Computed values

With sX-LDA, we obtain for Cs2PtC6N6 (P-31m) an electron effective mass m* of 3.92 m_0.

With revTPSS, we obtain for γ′-tetracobalt nitride a ΔH_f of 0.13 eV per atom.

Calculations on C2H3AgClN (P2_1/m) with rev-vdW-DF2 yield a harmonic mean of the directional hole effective masses of 2.055 m_0.

With DFT-HSE06, we obtain for BaGa4O7 (Pmn2_1) (-1% equibiaxial strain in (001)) a unit-cell parameter a of 13.13 angstrom, a lattice constant b of 5.252 angstrom, a c-axis length of 5.068 angstrom, a mass density of 5.020 g/cm^3, an average nearest-neighbor distance of 1.884 angstrom and a shortest O–neighbor distance in the first coordination shell of 1.806 angstrom.

With DFT-r2SCAN, we obtain for Cs2TlBr3 (Immm) a bulk modulus K of 14 GPa.

With DFT-HSE06, we obtain for Ba3Ga2Ge2 (Immm) a ΔH_f of -0.62 eV per atom.

With DFT-PBEsol, we obtain for Al4AsSb3 (Pmm2) an average volume per atom of 27.6 Å³ per atom.

Calculations on Si2H8N2 (P2_1/c) with DD-RSH-CAM yield a calculated minimum direct band gap of 5.999 eV.

With HSE06+D3, we obtain for perfluoromethane phase II a calculated energy gap of 11.81 eV.

Calculations on V5WRu4 (P4/mmm) with MS1 (remark: doubtful: it includes the strain energy of another functional's geometry) yield a ΔH_f of -0.31 eV per atom.

With PET-MAD-S 1.6 (machine-learned potential), we obtain for CaIr2Ga2 (P4/mbm) an average volume per atom of 16.1 Å³ per atom.

With DFT-r2SCAN, we obtain for ZrTiV3Pt (R3m) a mass density of 8.530 g/cm^3, an average nearest-neighbor distance of 2.668 angstrom, a unit-cell parameter a of 5.017 angstrom, a c-axis length of 13.05 angstrom and a mean distance between the platinum site and the 6 closest atoms of 2.613 angstrom.

Calculations on Mg2ZrTiO6 (R3) (+2% biaxial strain in the (11-20) plane) with DFT-r2SCAN yield an average volume per atom of 11.1 Å³ per atom.

Calculations on MgAlB4 (P6/mmm) with r2SCAN+D3(BJ) yield a DOS within ~0.2 eV of E_F of 0.104 states/eV per atom.

With DFT-PBEsol, we obtain for Sc2Rh4Zn2B (I4/mmm) a ΔH_f of -0.72 eV per atom.

Calculations on copper(II) aluminate spinel (-0.5% uniaxial deformation along [111]) with PBEsol+DMFT yield a long-time d-shell moment in the paramagnet (maximum over sites) of 0.946 Bohr magnetons and a largest instantaneous d-shell moment m_inst of 0.975 Bohr magnetons.

Calculations on Ba2SrCu3As3 (R32) with vdW-DF2 yield a calculated energy gap of 0.00 eV.

With DFT (LDA), we obtain for MnFeCo4Ga2 (P4/mmm) a lowest optical-branch frequency at the BZ center (negative for an imaginary mode) of 112.1 cm-1.

Calculations on WMo2CrC4 (Imm2) (Imm2 chemical order, 44% hetero-pairs) with DFT-r2SCAN yield an average volume per atom of 9.9 Å³ per atom.

Calculations on ordered In0.75Al0.25Sb (Pc) with DFT-PBEsol yield an energy relative to the I-42m ordering of 2.896 meV atom⁻¹.

With AM05, we obtain for ordered Ga0.5Al0.5N (Cm) (+1.5% equibiaxial strain in (100)) an electron effective mass m* of 0.24 m_0.

With DFT-r2SCAN, we obtain for Mg3Al2P4 (C2/c) a polycrystalline transverse sound velocity of 3.626 km/s and a Debye temperature Θ_D from the average sound velocity of 443.9 K.

Calculations on 21R-SiC (R3m) (+4.5% shear strain between [1-100] and [0001]) with DFT-HSE06 yield a calculated energy gap of 2.53 eV. In experiments on unstrained SiC (21R, R3m), the band gap is 2.86 eV (4.2 K, indirect, exciton gap (exciton binding energy not added)).

Calculations on LaP2 (lanthanum diphosphide) (Fm-3m) with MACE-MPA-0 (machine-learned potential) (remark: doubtful: the cell is unstable against strain in DFT) yield a C11 of -13.13 GPa, a C12 of 90.01 GPa and a C44 of -1.77 GPa.